Calculated properties

Crystal & Functional & Remark & Boron-hydrogen distance in the activated complex (bond being broken) [Å] & Modulus of the imaginary harmonic frequency of the transition structure on a rigid slab [cm⁻¹] & Bader charge on the adsorbate in the transition state (net) [e] & Zero-point energy correction to the forward activation energy [eV] \\
\hline
dissociation of H from adsorbed BHOC(CH3)(CHC(CH3)(O)), leaving BOC(CH3)(CHC(CH3)(O))* with H* also adsorbed, at Ir(100) & rev-vdW-DF2 & the saddle is mainly another motion than the bond's breaking & 1.23 & 246 & -0.23 & -0.05 \\